Computed values

When AlB2-type TiB2 (P6/mmm, No. 191) (+2.25% shear strain between [0001] and [1-100]) is calculated with DFT (PBE), the mean nearest-neighbour (NN) spacing is 1.952 angstrom, the d_min(Ti–first shell) is 2.354 angstrom and the first-shell Ti bond distance (max.) is 2.407 angstrom. When ordered Ge0.2Si0.8C (P3m1, No. 156) (on the lattice of SnSi4C5) is calculated with DFT (PBEsol), the mean nearest-neighbour (NN) spacing is 1.939 angstrom and the mean bond length between the Ge site and its 4 nearest neighbours is 1.988 angstrom. We ran DFT (PBE) on TiNbVN3 (Imm2, No. 44) (+3% uniaxial strain along [100], other dimensions held) and found that its mean nearest-neighbour (NN) spacing is 2.123 angstrom, its d_min(Nb–first shell) is 2.144 angstrom and its first-shell Nb bond distance (max.) is 2.237 angstrom. We ran DFT (LDA) on PtCuSn2 (P-3m1, No. 164) (+2% biaxial strain in the (0001) plane, other dimensions held) and found that its mean nearest-neighbour (NN) spacing is 2.660 angstrom, its d_min(Sn–first shell) is 2.723 angstrom and its first-shell Sn bond distance (max.) is 2.726 angstrom.